First-principles data

Crystal	Symmetry	Case	Method	E_form [eV]
CuZn₂WO₆	P1	neutral oxygen vacancy defect (site 5 of 6), 30-atom supercell, referenced to the pure elements	r2SCAN	3.46